Calculated properties

We ran PBEsol on ordered Hf0.25Ti0.75O2 (Pm) (under biaxial strain of +1% in the (001) plane) and found that its electron effective mass is 1.40 m_0. We ran mBJ on B2NP (P-6m2) and found that its electron effective mass is 0.17 m_0. We ran PBE on ScZnAlO4 (R3m) (-0.75% biaxial strain in the (0001) plane) and found that its electron effective mass is 0.42 m_0. We ran PBE on BiNaO2 (R-3m) and found that its electron effective mass is 0.34 m_0. When ordered Sc0.8In0.2N (R-3m) is calculated with optB86b-vdW, the electron effective mass is 0.38 m_0. We ran PBE on Ge3N8SiSn2 (Pm) (under biaxial strain of -1% in the (001) plane) and found that its electron effective mass is 0.23 m_0. When ordered Ge1.5Si1.5N4 (Pm) (uniaxially strained by -0.5% along [001]) is calculated with rev-vdW-DF2, the electron effective mass is 0.37 m_0. We ran LDA on NaOH (Pbcm) (+1.5% biaxial strain in the (010) plane, other dimensions held) (remark: doubtful: it relaxed to a cell whose proportions differ from the given one's by over 8%) and found that its electron effective mass is 0.42 m_0. When N2PbZr (P3m1) is calculated with PBE+D3(BJ), the electron effective mass is 0.38 m_0. We ran GLLB-SC on PtS4Zr (P2/m) and found that its electron effective mass is 0.41 m_0. We ran r2SCAN on B3O6Y (Ibam) and found that its electron effective mass is 0.98 m_0. We ran PBE on a 2D slab of GaIn3SSe3 (both in-plane lattice constants changed by -1.2%) and found that its electron effective mass is 0.19 m_0. When ordered Cd0.8Hg0.2Se (I-4m2) is calculated with PBEsol+D3(BJ), the electron effective mass is 0.03 m_0. When BiLaO6Sc2 (P-3m1) is calculated with PBE, the electron effective mass is 0.53 m_0. We ran rev-vdW-DF2 on MoSSe7W3 (P3m1) and found that its electron effective mass is 0.53 m_0. When rutile O2Ti (uniaxially strained by -2.4% along [001]) is calculated with r2SCAN (remark: doubtful), the electron effective mass is 0.83 m_0. Experimentally, unstrained O2Ti (anatase, I41/amd) has an electron mass of 1 m_e (smallest effective mass, slightly oxygen-deficient). We ran PBEsol on Al2O6SrZr (R32) (remark: doubtful) and found that its electron effective mass is 1.96 m_0. When InO4ScZn (R3m) is calculated with r2SCAN+rVV10, the electron effective mass is 0.28 m_0. When WMoSe4 (C2/m) (-3% uniaxial strain along [010]) is calculated with GFN1-xTB (tight binding) (remark: doubtful), the electron effective mass is 0.70 m_0. We ran AM05 on Ge2N4Si (Pm) and found that its electron effective mass is 0.34 m_0. When C2SiTi (P63mc) is calculated with PBEsol, the electron effective mass is 0.65 m_0. We ran rev-vdW-DF2 on NiPSe3 (R3) (under biaxial strain of -1.5% in the (0001) plane) (remark: doubtful: the gap is so narrow that the bands may be inverted) and found that its electron effective mass is 0.54 m_0. We ran r2SCAN on orthorhombic tridymite (O2Si) (C2221) and found that its electron effective mass is 0.55 m_0. Measurements on O2Si (amorphous) find an electron mass of 0.5 m_e (film, tunnelling effective mass, thermally grown thin oxide, Fowler-Nordheim tunnelling). When CuNaNbO6Ta (R3) is calculated with optB86b-vdW, the electron effective mass is 0.85 m_0.